formula  space group  method  magnetization M [Bohr magnetons per atom]
Sr-Zn-Al compound SrZnAl<sub>3</sub>  I4mm  r2SCAN meta-GGA  0.0
NiHg  R-3m  r2SCAN meta-GGA  0.0
YPtSi  Pnma  r2SCAN meta-GGA  0.0
Au-Hf-Al compound Au<sub>2</sub>HfAl  Fm-3m  GGA-PBEsol  0.0
BaZnAl3  I4mm  r2SCAN meta-GGA  0.0
sodium beryllium phosphide (Na<sub>4</sub>BeP<sub>2</sub>)  R-3m  r2SCAN+rVV10  0.0
wurtzite-stannite Cu<sub>2</sub>MgS<sub>4</sub>Si  -  r2SCAN meta-GGA  0.0
Li2CdZnP2  R3m  r2SCAN meta-GGA  0.0
A15 trichromium silicide  -  GGA-PBEsol  0.0
antiperovskite AlLa<sub>3</sub>N  -  r2SCAN meta-GGA  0.0
KGaSi  P63/mmc  r2SCAN+rVV10  0.0
rubidium lutetium selenide (RbLuSe<sub>2</sub>)  R-3m  r2SCAN+rVV10  0.0
ScAu2Al  Fm-3m  r2SCAN meta-GGA  0.0
AcH<sub>2</sub> (actinium dihydride)  Fm-3m  r2SCAN meta-GGA  0.0
gamma-titanium monoaluminide  P4/mmm  r2SCAN meta-GGA  0.0
Sr-Pt-Al compound SrPtAl<sub>3</sub>  I4mm  r2SCAN meta-GGA  0.0